{"compound": "YInN2", "space_group": "P4/nmm", "method": "PBE", "remark": "doubtful", "low-frequency dielectric constant": 69.6}
{"compound": "NbHfO4", "space_group": "Cmmm", "method": "PBE", "bulk elastic modulus [GPa]": 216}